With MACE-MPA-0 (machine-learned potential), we obtain for Co1 Cu1 Sb2 Ti2 [R3m, #160] a lowest optical phonon at the zone centre (negative if imaginary) of 95.09 cm⁻¹.